crystal & space group & case & theory & mean distance from Cu to its 6 nearest neighbours [Å] \\
\hline
CuNiAlB2 & Cmmm, #65 & periodic 1/1 multilayer & DFT (r2SCAN) & 2.357 \\
CaCu2Sn2 & C2/m, #12 & - & DFT (r2SCAN) & 2.591 \\